PET-MAD-S 1.6+D3(BJ) (machine-learned potential) gives a sheet of Zn3PbSi2Cl18 (remark: doubtful: the cell and its end members may not have kept one structure) an energy of mixing from ZnPbCl6 and ZnSiCl6 as such sheets of 1.712 meV/atom.